DFT results

With PBEsol on r2SCAN geometries, we obtain for one impact of a neutral 25 eV Ne atom on bare Si(100), with buckled dimers (p(2×2)) (incident along the normal, aimed at a point 0.1 Å from the highest Si atom, on a line that passes 0.10 Å from Si at the top and 1.82 Å from Si 1.4 Å below the top, slab at 0 K) (remark: not checked against measurements; the slab is thin for this impact; not converged with the k-mesh; one trajectory, not a mean) a lasting change in total energy on going from the undisturbed target and free incident particle to the relaxed target plus any departed particles at rest of 4.45 eV.